Calculated properties

1. a-InGaZnO₄ cooled at a rate of 3 × 10¹² K/s, Ga atom (bonded to 4 O; 3.04 Å from the defect) at interstitial H (charge +1; as a hydroxyl; nearest metals In at 2.3 Å, Zn at 2.4 Å, Zn at 2.4 Å, Ga at 2.7 Å and In at 2.8 Å): DFT (r2SCAN) (remark: such values missed their lab check; a learned potential made the glass; includes a lasting rearrangement of the glass) quadrupole coupling C_Q of ⁷¹Ga -25.8 MHz, field-gradient asymmetry η 0.37
2. Ga₂O₃ (amorphous), Ga atom (bonded to 5 O; 2.69 Å from the defect) at an O vacancy (charge +2; the missing O was bonded to 3 Ga; nearest metals Ga at 2.2 Å, Ga at 2.3 Å, Ga at 2.7 Å, Ga at 3.3 Å and Ga at 3.8 Å): DFT (r2SCAN) (remark: such values missed their lab check; a learned potential made the glass) quadrupole coupling C_Q of ⁷¹Ga -7.8 MHz, field-gradient asymmetry η 0.56
3. a-InGaZnO (In:Ga:Zn = 1:3:2), Ga atom (bonded to 4 O at 1.84 to 1.86 Å), defect-free, quenched sample 5: DFT (r2SCAN) (remark: such values missed their lab check; a learned potential made the glass) quadrupole coupling C_Q of ⁷¹Ga -10.5 MHz, field-gradient asymmetry η 0.64
4. amorphous oxide of In and Ga in the atomic ratio 1:5, Ga atom (neighbours O at 1.93, 1.94, 1.97 and 2.03 Å; H at 1.58 Å; nearest metal Ga at 2.73 Å; 1.58 Å from the defect) at an O vacancy holding two H (charge 0; as two H on metals; the missing O was bonded to 3 Ga; nearest metals Ga at 2.0 Å, Ga at 2.0 Å, Ga at 2.5 Å, Ga at 3.2 Å and Ga at 3.6 Å): DFT (r2SCAN) (remark: such values missed their lab check; a learned potential made the glass; the sign means little, as η is near 1) quadrupole coupling C_Q of ⁷¹Ga -28.9 MHz, field-gradient asymmetry η 0.96